Calculated properties

Crystal & Space group & Case & Functional & Magnetic moment of Cr [μB] \\
\hline
Ti2AlC & P63/mmc & chromium at the titanium position & RPBE on r2SCAN geometries & 0.47 \\